DFT results

Pd segregated at the Σ5 (210)[001] symmetric tilt grain boundary in fcc Rh, substituting for Rh 1.9 Å from the boundary plane, one solute atom per 0.81 nm² by r2SCAN (remark: this method missed its lab check) => segregation energy from a substitutional site in bulk Rh (negative if bound) -0.18 eV